Compound	Space group	System	Method	Remark	Transition level (2-/4-) above Ev [eV]	Transition level (2-/4-) below Ec [eV]
Ge2ON2	Cmc21	Ge vacancy	r2SCAN with HSE06 band edges	further charges may be stable	4.12	0.31